Compound, Functional, Remark, Result
PdBi2/monolayer HfS2 junction, r²SCAN+rVV10, -, unrelaxed work of separation 0.412 J/m²; spacing 3.249 Å; work function of the contact 3.799 eV; change of vacuum level on adding the sheet 1.278 eV
"In0.625Ga0.375P/Si0.03125Ge0.96875 heterojunction, coherently strained to (110)-oriented GaAs", HSE06 + SOC, -, hole barrier from the first layer into the second -0.907 eV; calculated first layer's gap 1.761 eV; calculated second layer's gap 0.720 eV
monolayer PdS2 on TaS2, r²SCAN+rVV10, -, unrelaxed work of separation 0.302 J/m²; spacing 3.062 Å; work function of the contact 6.123 eV; change of vacuum level on adding the sheet -0.505 eV
TaN(110)/monolayer MoSe2 junction, r²SCAN+rVV10 with HSE06 band edges, "this method failed a lab check: a barrier's change between two contacts, against spectra", electron barrier 0.591 eV; hole barrier 1.214 eV
"In0.125Ga0.875As/GaP0.5625Sb0.4375 heterojunction, coherently strained to (001)-oriented GaAs", HSE06 + SOC, -, electron barrier from the first layer into the second 0.505 eV; hole barrier from the first layer into the second -0.250 eV; calculated first layer's gap 1.089 eV; calculated second layer's gap 1.343 eV
MoSi2(101)/CrN(100) interface, r²SCAN+rVV10, -, shortest distance across 1.81 Å; interface dipole 1.05 eV
NiS(02-21)/SiC2N4(110) interface, r²SCAN+rVV10, -, shortest distance across 1.98 Å; interface dipole 0.03 eV
film of RhO2 on AlGaSb2(110), r²SCAN with HSE06 band edges, this method failed its lab check, electron barrier 1.02 eV; hole barrier -0.17 eV